First-principles data

Q: What does ωB97M-V//ωB97X-D3(BJ) give for gaseous NbF4(NCMe) (name: (acetonitrile)tetrafluoroniobium) (remark: not checked against measurements)?
A: The adiabatic ionization potential is 6.90 eV.

Task: estimate the ωB97M-V//ωB97X-D3(BJ) result for gaseous TaCl3(hfac) (name: trichloro(hexafluoroacetylacetonato)tantalum) (remark: not checked against measurements).
Answer: adiabatic ionization potential 7.39 eV

Q: What does PBE0-D3(BJ)//ωB97X-D3(BJ) give for gaseous Mn(CF3)(CO)4 (name: tetracarbonyl(trifluoromethyl)manganese) (remark: not checked against measurements; a ground state's spin is unsure)?
A: The adiabatic ionization potential is 8.53 eV.

Task: estimate the ωB97M-V//ωB97X-D3(BJ) result for gaseous Si(allyl)(OMe)3 (name: (allyl)trimethoxysilane) (remark: not checked against measurements).
Answer: adiabatic ionization potential 8.26 eV